trigonal PtSnHfSe₆ in P3m1, trigonal by SevenNet-0+D3(BJ) (machine-learned potential) → elastic tensor component C44 6.58 GPa, ν_H 0.326
rhombohedral Nb₂Ta₂C₃Si in R3m, rhombohedral by MACE-MPA-0 (machine-learned potential) → elastic tensor component C44 78.62 GPa, ν_H 0.323, polycrystalline longitudinal sound velocity 6.040 km/s, transverse wave speed c_T in a polycrystalline solid 3.090 km/s, Debye temperature (elastic) 441.3 K
CuAu-I ordered GaInAs₂ in P4̄m2, tetragonal by MACE-MPA-0 (machine-learned potential) → elastic tensor component C44 36.40 GPa, ν_H 0.307, H_V (empirical estimate) 3.714 GPa, polycrystalline longitudinal sound velocity 4.131 km/s, transverse wave speed c_T in a polycrystalline solid 2.179 km/s, Debye temperature (elastic) 242.4 K
Cs2HfVBr6 in P-3m1 by PET-OMat-S (machine-learned potential) → elastic tensor component C44 8.71 GPa, ν_H 0.251, polycrystalline longitudinal sound velocity 2.223 km/s, transverse wave speed c_T in a polycrystalline solid 1.282 km/s, Debye temperature (elastic) 131.4 K